Simulation summary

C6H3I3 [#19]; r²SCAN+D3(BJ); electron band mass 1.46 mₑ
Ruddlesden–Popper K2SrTa2O7, -2% axial strain in the [110] direction; DFT-HSE06; electron band mass 0.44 mₑ
SrCdGe2As4 [P1]; DFT-r2SCAN; electron band mass 0.13 mₑ
C2Cl3N [#36], P = 3 GPa; HSE06+D3; electron band mass 1.11 mₑ
Cd3HgS4 [Amm2]; DFT-PBEsol; electron band mass 0.09 mₑ
Y2O2Te [#139], (110)-plane biaxial strain: +1%; optB88-vdW (remark: doubtful); electron band mass 1.93 mₑ
RhBiSe [#198], P = 3 GPa; TASK (remark: doubtful: the result may have an error that comes from the set-up or the analysis); electron band mass 0.66 mₑ
BaAlGeH [P3m1], +1.5% uniaxial strain along [0001]; DFT (LDA); electron band mass 0.25 mₑ